Relaxed structures from a DFT study of these cases:
- the reaction Ni(acnac)* + Cl* + Hacnac(g) → Ni(acnac)2* + HCl(g) (acnac = 4-iminopent-2-en-2-olate) at a top Ni atom (originally bonded to 5 Cl) on NiCl2(10-14)
- the reaction Ni(acnac)2* → Ni vacancy + Ni(acnac)2(g) (acnac = 4-iminopent-2-en-2-olate) at a top Ni atom (originally bonded to 5 Cl) on NiCl2(10-14)
- the reaction Ni* + 2 Cl* → Ni vacancy + NiCl2(g) at a top Ni atom (originally bonded to 5 Cl) on NiCl2(10-14)
- the reaction Ni* + 2 Cl* + 2 Hacnac(g) → Ni vacancy + Ni(acnac)2(g) + 2 HCl(g) (acnac = 4-iminopent-2-en-2-olate) at a top Ni atom (originally bonded to 5 Cl) on NiCl2(10-14)
- the etch reaction NiCl2(s) + 2 Hacnac(g) → Ni(acnac)2(g) + 2 HCl(g) (acnac = 4-iminopent-2-en-2-olate) of bulk NiCl2 (R-3m)
- a top Ni atom (originally bonded to 5 Cl) carrying 1 acnac (the surface has 1 Cl fewer; acnac = 4-iminopent-2-en-2-olate) on NiCl2(10-14)
- a top Ni atom (originally bonded to 5 Cl) carrying 2 acnac (the surface has 2 Cl fewer; acnac = 4-iminopent-2-en-2-olate) on NiCl2(10-14)

They can include metastable forms and reference structures, such as a clean host or a free molecule. Learned potentials proposed many of the starting structures, and made any amorphous part.

A slab (C10Cl46H16N2Ni24O2, net moment 48 μB), relaxed in r2SCAN+rVV10 with the first 18 atoms held:
100
Lattice="12.4831 0 0 -4.6805 11.5724 0 0 0 27.5" pbc="T T F"
Cl 9.55 1.821 6
Cl 6.689 3.749 6
Cl 3.828 5.678 6
Cl 0.968 7.607 6
Cl -1.893 9.536 6
Cl 7.73 11.464 6
Cl 4.924 1.132 6.312
Cl 2.064 3.06 6.312
Cl -0.797 4.989 6.312
Cl 8.825 6.918 6.312
Cl 5.965 8.847 6.312
Cl 3.104 10.775 6.312
Ni 7.295 1.563 6.384
Ni 4.435 3.492 6.384
Ni 1.574 5.42 6.384
Ni -1.287 7.349 6.384
Ni 8.336 9.278 6.384
Ni 5.475 11.207 6.384
Ni 4.869 1.054 8.706
Cl 7.233 1.46 8.705
Ni 2.006 2.981 8.713
Cl 4.377 3.389 8.697
Ni -0.856 4.908 8.731
Cl 1.511 5.319 8.693
Ni 8.768 6.827 8.737
Cl -1.357 7.25 8.695
Ni 5.91 8.755 8.723
Cl 8.258 9.179 8.699
Cl 0.694 10.289 8.723
Ni 3.051 10.694 8.707
Cl 5.403 11.106 8.705
Cl 2.508 0.65 8.76
Cl -0.356 2.58 8.807
Cl 9.285 4.497 8.838
Cl 6.425 6.422 8.805
Cl 3.557 8.358 8.751
Ni 2.476 0.611 11.143
Cl 4.838 0.976 11.092
Cl 2.023 2.938 11.082
Cl -0.835 4.901 11.108
Cl 8.744 6.838 11.115
Cl 1.143 7.865 11.139
Ni 3.508 8.279 11.131
Cl 5.845 8.723 11.111
Cl -1.74 9.832 11.148
Ni 0.628 10.207 11.082
Cl 2.985 10.62 11.104
Ni -0.343 2.583 11.209
Cl 4.034 5.952 11.212
Ni 6.405 6.379 11.218
Cl 0.1 0.229 11.279
Ni 9.291 4.502 11.261
Cl 6.964 4.062 11.408
Cl 9.802 2.159 11.516
H 7.603 1.524 13.418
Ni 4.013 5.86 13.534
Ni 1.064 7.757 13.452
Cl 3.403 8.243 13.542
Ni -1.785 9.763 13.462
Cl 0.565 10.124 13.468
Ni 0.106 0.297 13.601
Cl 2.515 0.559 13.557
Cl -0.121 2.629 13.571
Cl 9.4 4.688 13.596
Cl 6.31 6.47 13.586
Ni 7.066 4.087 13.883
Cl 1.726 5.611 13.927
Cl -1.191 7.572 13.903
Cl 8.46 9.633 13.942
Ni 9.96 2.381 13.987
Cl 4.675 3.733 14.023
O 10.608 0.409 14.243
N 7.722 2.187 14.184
H 5.817 9.503 14.459
H 3.11 11.191 14.563
C 7.328 0.102 15.424
C 7.436 1.592 15.363
H 1.592 11.401 15.439
C 5.859 11.414 15.434
C 5.733 9.918 15.459
O 7.208 4.522 15.789
N 10.315 2.779 15.857
H 4.753 9.647 15.858
H 10.312 3.754 16.139
H 6.49 9.461 16.097
H 3.099 11.294 16.34
C 10.543 0.528 16.626
C 7.23 2.279 16.554
C 7.149 3.672 16.718
C 10.519 1.942 16.824
H 7.097 1.675 17.442
H 5.853 11.492 17.522
C 6.939 4.231 18.099
C 10.689 2.43 18.233
H 5.899 4.557 18.187
H 7.564 5.114 18.233
H 10.666 3.518 18.284
H 11.634 2.074 18.649
H 9.888 2.032 18.86
H 7.143 3.503 18.882
